ordered NaBr0.75Cl0.25 (space group Pm-3m) by PBE -> one-third of the trace of the high-frequency dielectric tensor 2.788, mean long-wavelength refractive index 1.670, optical anisotropy Δn (n_e − n_o) 0.000
K2SbNbO6 (space group Pmm2), neutral vacancy on the Sb sublattice, 40-atom supercell, referenced to the pure elements by r2SCAN (remark: doubtful: it includes the strain energy of another functional's geometry) -> energy of formation 12.91 eV
In3Te4 (space group R-3m) by LDA (VWN) -> density of electronic states g(E) within roughly 0.2 eV on either side of the Fermi level 0.249 states/eV per atom
theta-TaN (space group P-6m2), Zr-for-Ta substitution, substituted fraction x = 1/18 by PBE -> substitution energy -0.19 eV